Simulation summary

PBEsol predicts that a (100)-oriented surface of LaPd₅Ag₂ (I4/mmm, #139) (8.3 Å thick film) has a work function φ of 4.21 eV.
HSE06 gives a (100)-oriented surface of CeRh₂Ge₂ (I4/mmm, #139) (4.1 Å thick film) (remark: doubtful) a work function φ of 4.24 eV.
r2SCAN predicts that the (110) surface of Sc4HfRu (P4/mmm) (4.5 Å film) has a mean nearest-neighbour distance of 2.757 Å, a distance between the top and bottom atomic planes of the slab of 2.235 Å and a shortest interatomic distance of 2.570 Å.
r2SCAN gives Nb_Sc in wolframite-type ScTaO₄ (on 1 of 4 sublattice sites) a calculated largest energy gap near the Fermi level of 3.383 eV and a calculated energy gap between occupied and unoccupied states of 0.412 eV.
r2SCAN predicts that Sn substituting for As (8-fold site) in YbCuAs2 (P4/nmm) (1 in 16) (remark: doubtful) has an a of 3.922 Å and a mean distance between the dopant and its 8 nearest neighbours of 2.981 Å.
PBEsol gives neutral v_Mg in MgPt₃ (I4/mmm, #139) (Mg-rich limit, 32-atom supercell) a formation energy of 3.25 eV.
r2SCAN gives ordered Mg₀.₄Zn₀.₆S₀.₂Se₀.₈ (Cm, #8) a cell volume per atom of 23.4 Å³ per atom.
PBEsol gives Ti substituting for V in V2WB6 (P6/mmm) (1 in 6) a DOS near EF (about ±0.4 eV) of 0.417 states/eV per atom.
PBEsol gives the (100) surface of YAu2Al2 (I4/mmm) (8.2 Å film) a work function φ of 4.24 eV.
PBEsol gives Y₂Zr₂N₃ (C2/m, #12) a DOS near EF (about ±0.4 eV) of 0.389 states/eV per atom.
HSEsol gives a (110)-oriented surface of CrMnAl₂ (P4mm, #99) (8.2 Å thick film) a work function φ of 4.82 eV.
SOGGA gives neutral vanadium on the Zn site in VMn₂Zn (P4/mmm, #123) (32-atom cell, chemical potentials of the pure elements) (remark: doubtful: it includes the strain energy of another functional's geometry) a formation energy of -0.03 eV.
r2SCAN gives neutral Mo_Zn in MoZn₃ (Pm3̄m, #221) (32 atoms per supercell) a DOS near EF (about ±0.4 eV) of 0.280 states/eV per atom.
PBEsol predicts that a substitutional Na impurity at the Sc site (site 3 of 3) in B-type scandium sesquioxide (C2/m, #12) (1 in 12) has a total magnetic moment per cell of 1.967 μB and a maximum local spin moment of 0.433 μB.
SG4 gives a (100)-oriented surface of ScNiC₂ (P4/nmm, #129) (10.0 Å thick film) a work function φ of 3.61 eV.
PET-OMat-S (machine-learned potential) predicts that Cu₂HgSiS₃Se (Cm, #8) has a bulk modulus B0 of 68 GPa.
PBEsol predicts that Mn substituting for Ti (site 1 of 3) in Ti4Ni3 (R-3) (1 in 16) has a DOS near EF (about ±0.4 eV) of 1.209 states/eV per atom.
r2SCAN gives a neutral Zn-on-Hg antisite (next to 3 Se and 1 Te) in HgZnSeTe (R3m) (32-atom cell, from the pure elements) a formation energy of -0.91 eV.
HSE06 gives a neutral Mg vacancy (10-fold site) in Mg2RhIn3 (Pmma) (24-atom cell) a DOS near EF (about ±0.4 eV) of 0.340 states/eV per atom.
SCAN predicts that AuCu₃ (P6₃/mmc, #194) has a DOS near EF (about ±0.4 eV) of 0.312 states/eV per atom.
HSE06 predicts that the (001) surface of YScIr (Pnma) (12.8 Å film) has a work function φ of 2.95 eV.
HSE06 predicts that neutral v_Y in YPdAuAg (I4̄m2, #119) (32 atoms per supercell) has a DOS near EF (about ±0.4 eV) of 0.355 states/eV per atom.
PET-MAD-S 1.6 (machine-learned potential) predicts that SnSe₃ (P2₁/m, #11) has a cell volume per atom of 28.2 Å³ per atom.
r2SCAN gives a neutral Ag vacancy (next to 9 Ag, 2 Ca and 1 Zn) in CaAg11Zn (P-1) (26-atom cell) a DOS near EF (about ±0.4 eV) of 0.302 states/eV per atom.
r2SCAN gives the (11-20) surface of YNbN2 (P63/mmc) (6.3 Å film) a mean nearest-neighbour distance of 2.116 Å, a distance between the top and bottom atomic planes of the slab of 5.151 Å and a shortest interatomic distance of 1.954 Å.
PBEsol gives a (110)-oriented surface of MgY₂S₃ (I4/mmm, #139) (10.7 Å thick film) a work function φ of 2.47 eV.
PBEsol predicts that Si substituting for Sb (4-fold site) in La2Ni4GeSb3 (P-4m2) (1 in 12) has a substitution energy E_sub of -0.46 eV.
PBEsol gives neutral Teᵢ in La₈GeTe₄S₃ (R3̄m, #166) (32 atoms per supercell) a DOS near EF (about ±0.4 eV) of 0.437 states/eV per atom.
GAM predicts that the (11-20) surface of TlMnAsI6 (P312) (14.6 Å film) has a maximum local spin moment of 4.426 μB.
PET-OMat-S (machine-learned potential) gives neutral v_Gd in GdCu₂O₄ (I4₁/a, #88) (28-atom cell, chemical potentials of the pure elements) a formation energy of 10.05 eV.
PBEsol gives La_Ca in Ba₂CaSeO₆ (Fm3̄m, #225) (on 1 of 4 sublattice sites) a calculated largest energy gap near the Fermi level of 1.542 eV and a calculated energy gap between occupied and unoccupied states of 0.000 eV.
r2SCAN gives Be substituting for Pd (next to 2 Pd and 8 Ti) in Ti3Pd5 (P4/mmm) (20% Be) an a of 3.222 Å, a c of 11.31 Å, a mean distance between the dopant and its 10 nearest neighbours of 2.651 Å and a volume change per atom of -4.388 %.